Simulation summary

gaseous CoCp(py) (name: (cyclopentadienyl)(pyridine)cobalt) was studied in binary-encounter-Bethe (BEB) theory on Hartree-Fock orbitals with an ωB97M-V threshold (remark: not checked against measurements), where its electron-impact ionisation rate coefficient for Maxwellian electrons at kT = 2 eV equals 1.8e-15 m³/s, its electron-impact ionisation rate coefficient for Maxwellian electrons at kT = 3 eV equals 8.9e-15 m³/s, its electron-impact ionisation rate coefficient for Maxwellian electrons at kT = 5 eV equals 4.2e-14 m³/s and its electron-impact ionisation rate coefficient for Maxwellian electrons at kT = 10 eV equals 1.9e-13 m³/s.
Within HSE06 ΔSCF, a Hf atom (bonded to 5 O at 1.98 to 2.34 Å and 1 H at 1.99 Å; bonded to the added H; 1.3 Å into the orthorhombic Hf0.5Zr0.5O2 from the interface) at an O vacancy with added 2 H (charge -2; 0.1 Å into the amorphous SiO2 from the interface) in a stack of o-Hf0.5Zr0.5O2(100) on a-SiO2 (remark: atoms' shifts narrowly missed their lab check; one small model of the interface; the alloy is an ordered stand-in; the frozen core made Hf's shifts 21% too large in test molecules) is found to have a Hf 4f core-level binding-energy shift relative to the mean line inside the defect-free orthorhombic Hf0.5Zr0.5O2 of -1.32 eV.
Within harmonic transition-state theory on r²SCAN+rVV10//rev-vdW-DF2, the reaction NiCp(NO)* → Ni(cyclo[CCHCHCHCH])(NO)* + H* on Ni-terminated δ-Ni2Si(100) (axes b < a < c) (remark: the same calculation in rev-vdW-DF2 missed its lab check on barriers; an adsorbate's ring lies on the surface, and has nearly left its metal) is found to have a 200 °C forward rate constant, log10(k/s⁻¹) of 4.2, a 300 °C forward rate constant, log10(k/s⁻¹) of 5.9, a 400 °C forward rate constant, log10(k/s⁻¹) of 7.1 and a common logarithm of the rate constant of the back reaction in s⁻¹ per site, at 300 °C and unit coverages of 11.6.
A surface Ti atom (bonded to 2 H and 9 Ti, and to C of the adsorbate; 0.2 Å above the adsorbate-free surface's top heavy atom; one of 2 alike) beside reacted SiMe3(NHSiMe3) (split into C6H12NSi2 (on Ti) and 7 × H (on Ti)) on pristine Ti(0001) (at a coverage of 0.84/nm²) was studied in r²SCAN ΔSCF on r²SCAN+rVV10 geometries (remark: its lab check passed, but had no case like this; other products may be lower), where its Ti 2p3/2 binding energy (referenced to the Fermi level, calibrated to one measured line) equals 453.96 eV, its ΔBE(Ti 2p3/2) vs. the substrate peak equals 0.23 eV, its initial-state component of the Ti 2p3/2 binding energy shift with respect to the substrate line equals 0.29 eV and its final-state component of the Ti 2p3/2 CLS (referenced to the substrate line) equals -0.06 eV.
An Al(Sn) center in inverse spinel zinc orthostannate (P4122, no. 91) (chemical potentials referenced to the elemental phases) was studied in HSE06 (remark: not checked against measurements), where its defect formation energy with E_F halfway between the VBM and CBM equals -2.07 eV, its q minimizing the formation energy E_f(q) at E_F = E_g/2 above the VBM equals -1 e, its formation energy in the +1 charge state with the Fermi level at the valence band maximum equals -2.46 eV and its formation energy in the -1 charge state with the Fermi level at the valence band maximum equals -0.41 eV.
A Ga atom (bonded to 4 O; 3.18 Å from the defect) at interstitial H (charge +1; as a hydroxyl; nearest metals Ga at 2.3 Å, Ga at 2.8 Å, Ga at 2.9 Å, Zn at 2.9 Å and Ga at 3.1 Å) in a-GaZnO (Ga:Zn = 5:1) was studied in r2SCAN (remark: not checked against measurements; a learned potential made the glass; without the cell's charged background, about 0.2 eV higher per unit of positive charge; with the core hole its sign may differ), where its initial-state Ga 1s core-level shift (CLS) from the mean Ga binding energy in the defect-free film equals 0.09 eV and its initial-state Ga 1s core-level shift (CLS) from the same atom's binding energy in the pristine structure equals 0.04 eV.
Zn at the fcc Cu Σ13 (510)[001] symmetric tilt boundary (one segregated atom for every 0.98 nm² of boundary) was studied in r2SCAN (remark: this method missed its lab check), where its segregation energy at the most stable site, relative to a substitutional site in bulk Cu (negative = favorable segregation) equals -0.21 eV.
Decohesion at a (001) layer of tantalum atoms substituting for molybdenum in tetragonal MoSi2 (molybdenum disilicide) (I4/mmm, no. 139) (C11b structure, 2.44 Ta per nm² or 1 per 4 primitive cells of the plane, charge-neutral cell, cleaved between atomic planes 1.33 Å apart, Si-terminated on both sides, Ta at the relaxed surface after cleavage) was studied in r2SCAN, where its workfunction (of the face with Ta) equals 4.35 eV.